Formula; Space group; System; Method; Electron affinity [eV]
yttrium hydroxysulfate; P2₁/c; (100) surface plane, outermost layer OH, subsurface O and O, from the bulk band edges; DFT-r2SCAN; 1.6
ZnCu₂Sr₂O₂S₂; I4/mmm; (001) surface plane, outermost layer half a layer of Cu, subsurface S, from the bulk band edges; DFT-r2SCAN; 2.9
CsSbS₂; P2₁/c; (100) surface plane, outermost layer Sb, subsurface S, from the bulk band edges; r2SCAN+rVV10; 2.7
In₂BaAs₂; P2/m; (101̄) surface plane, outermost layer half a layer of Ba, subsurface Ba, from the bulk band edges; r2SCAN+rVV10; 1.6
magnesium cobalt sulfide; Fd3̄m; (100) surface plane, outermost layer half a layer of Mg, subsurface 2 S, from the bulk band edges; DFT-HSE06; 4.9
yttrium thiophosphate; I4₁/acd; (112) surface plane, outermost layer S, subsurface half a layer of S and S, from the bulk band edges; DFT-HSE06; 4.0
SrCl₂·2H₂O; C2/c; (100) surface plane, outermost layer H, subsurface Cl, from the bulk band edges; r2SCAN+rVV10; 1.0
GdO₂; C2/m; (111̄) surface plane, outermost layer O, subsurface O and Gd, from the bulk band edges; DFT-r2SCAN; 1.8
CaBiO(PO4); P-1; (010) surface, ending in O over P, from the bulk band edges; DFT-HSE06; 3.5
ZnBeSi₂P₄; I4̄; (001) surface plane, outermost layer half a layer of P, subsurface BeSi, from the bulk band edges; DFT-r2SCAN; 4.5
GaInAg₂Se₄; I4̄; (101) surface plane, outermost layer Se, subsurface Ga, Se and In, from the bulk band edges; DFT-HSE06; 4.9
hafnium titanate; P1̄; (010) surface plane, outermost layer O, subsurface O and Ti, from the bulk band edges; DFT-HSE06; 3.8
Ni₅Sr₆O₁₅; R32; (112̄0) surface plane, outermost layer 2 Sr, subsurface SrO₂, from the bulk band edges; DFT-HSE06; 1.8
TiLa₂O₅; Pnma; (101) surface plane, outermost layer O, subsurface Ti, from the bulk band edges; DFT-HSE06; 1.4
CdCu₂SiSeS₃; Cm; (010) surface plane, outermost layer Cu, subsurface S, from the bulk band edges; DFT-r2SCAN; 4.4
potassium hydrogen oxalate; P2₁/c; (112̄) surface plane, outermost layer O, subsurface K, from the bulk band edges; r2SCAN+rVV10; 3.0